r²SCAN+rVV10 run on KSbTe (P4/nmm) finished: magnetic moment = 0.00 μB per atom
DFT-r2SCAN run on NaSrAg2P2 (No. 164) finished: magnetic moment = 0.00 μB per atom
DFT-r2SCAN run on K4CuO2I (No. 40) finished: magnetic moment = 0.00 μB per atom
DFT-r2SCAN run on YMg2Ni (No. 63) finished: magnetic moment = 0.00 μB per atom
DFT-r2SCAN run on SrAl2Se4 (No. 97) finished: magnetic moment = 0.00 μB per atom
DFT-HSE06 run on TlBiO2 (No. 3) finished: magnetic moment = 0.00 μB per atom
BEEF-vdW run on CsLa2Te3 (No. 164) finished: magnetic moment = 0.00 μB per atom
DFT-r2SCAN run on Dy2BiN (P4/nmm) (remark: 4f moments left out) finished: magnetic moment = 0.00 μB per atom
DFT-r2SCAN run on ThSnTe (No. 129) finished: magnetic moment = 0.00 μB per atom
DFT-r2SCAN run on TlAlO2 (No. 167) finished: magnetic moment = 0.00 μB per atom
r²SCAN+D4 run on Sb3O5F3 (No. 1) finished: magnetic moment = 0.00 μB per atom
r²SCAN+D4 run on Ge2As2SeCl4 (Imm2) finished: magnetic moment = 0.00 μB per atom
DFT-r2SCAN run on CaPO3F (No. 186) finished: magnetic moment = 0.00 μB per atom
DFT-r2SCAN run on Hg4Sc2O5 (C2/m) finished: magnetic moment = 0.00 μB per atom
r²SCAN+D4 run on AlO(CNO) (No. 59) finished: magnetic moment = 0.00 μB per atom
DFT-r2SCAN run on ordered Cs0.25Rb0.75TaO3 (No. 160) finished: magnetic moment = 0.00 μB per atom
r²SCAN+rVV10 run on Sr4Bi3 (No. 220) finished: magnetic moment = 0.00 μB per atom
DFT-r2SCAN run on La2O2S (No. 38) finished: magnetic moment = 0.00 μB per atom
r²SCAN+rVV10 run on NaAlSnSe4 (No. 82) finished: magnetic moment = 0.00 μB per atom
r²SCAN+D4 run on BiTe2O5F (No. 4) finished: magnetic moment = 0.00 μB per atom
DFT-PBE run on CsBiZr2O6 (No. 123) finished: magnetic moment = 0.00 μB per atom
DFT-r2SCAN run on BaLaCuS3 (No. 11) finished: magnetic moment = 0.00 μB per atom
r²SCAN+rVV10 run on RaPdH2 (No. 127) finished: magnetic moment = 0.00 μB per atom
DFT-r2SCAN run on CsTi2Cu2As4 (No. 21) finished: magnetic moment = 0.00 μB per atom